- ScNi2IrB [P4/mmm]: r²SCAN ε2 at 3 eV excluding the intraband (Drude) term 14, ε2 at 5 eV excluding the intraband (Drude) term 8.8